GGA-PBEsol predicts that MgNi$_2$In (P4/mmm, No. 123) (remark: without LO-TO splitting) has a top zone-centre optical mode of 300 cm-1.